First-principles data

Crystal; Space group; System; Theory; Remark; Surface energy γ [J/m²]
InCu2Pd3; No. 65; (010) facet, 18.5 Å thick; SevenNet-l3i5 (machine-learned potential); -; 0.94
Sn2Ni4Sm; No. 140; (100) facet, 7.6 Å thick; PBEsol; -; 1.52
Cu3NiPt2; No. 12; (100) facet, 15.6 Å thick; LDA; doubtful: it includes the strain energy of another functional's geometry; 2.41
GaV5Ge2; No. 140; (101) facet, 10.6 Å thick; PBEsol; -; 2.26
TiRhPtZn; I-4m2; (100) surface, 8.0 Å film; HSE06; doubtful: it includes the strain energy of another functional's geometry; 2.37
ZrSc3; No. 187; (11-20) facet, 9.8 Å thick; HSE06; doubtful: it includes the strain energy of another functional's geometry; 1.36
Ti3Nb2; I4/mmm; (001) surface, 21.8 Å film; HSE06; doubtful: it includes the strain energy of another functional's geometry; 1.75
Pt2CuZn; I4/mmm; (100) surface, 9.9 Å film; LDA; doubtful: it includes the strain energy of another functional's geometry; 2.14
NiPd2Sb6; No. 162; (10-10) facet, 11.4 Å thick; PBEsol; -; 0.80
Mo2Nb; No. 139; (001) facet, 4.8 Å thick; optPBE-vdW; -; 3.57
Cd2KRbAs2; No. 164; (11-20) facet, 6.8 Å thick; r²SCAN+SOC; doubtful: it includes the strain energy of another functional's geometry; 0.49
InZnLaCa; No. 216; (110) facet, 5.3 Å thick; LDA; doubtful: it includes the strain energy of another functional's geometry; 0.83
Cu2BaSi; No. 59; (100) facet, 12.5 Å thick; vdW-DF3-opt2; -; 0.97
Co2PdSi2; P4/mbm; (100) surface, 6.6 Å film; PBEsol; -; 2.47
CePdAl3; I4mm; (100) surface, 4.3 Å film; MS-PBEl; doubtful: it includes the strain energy of another functional's geometry; 1.42
Sc6Te2Se; C2/m; (010) surface, 3.8 Å film; r2SCAN; -; 1.18
CdHgS2; Pmc21; (010) surface, 14.3 Å film; vdW-DF3-opt2; doubtful: it includes the strain energy of another functional's geometry; 0.31
ordered Sn0.4Ge0.6Te; No. 8; (010) facet, 4.3 Å thick; PBEsol; -; 0.28
PtCoFe2B2; No. 42; (110) facet, 3.7 Å thick; r2SCAN; -; 1.98
BaCaS2; P63/mmc; (11-20) surface, 10.4 Å film; HSE06; -; 0.68
RuLaNAs; No. 129; (100) facet, 8.1 Å thick; BLYP; doubtful: it includes the strain energy of another functional's geometry; 0.92
Zn2Cd2MgS5; No. 8; (010) facet, 7.9 Å thick; GAM; doubtful: it includes the strain energy of another functional's geometry; 0.41
Co6LiGe6; No. 191; (10-11) facet, 3.7 Å thick; SOGGA; doubtful: it includes the strain energy of another functional's geometry; 1.87
Mo2VTi2; No. 166; (0001) facet, 13.5 Å thick; HSE06; doubtful: it includes the strain energy of another functional's geometry; 2.53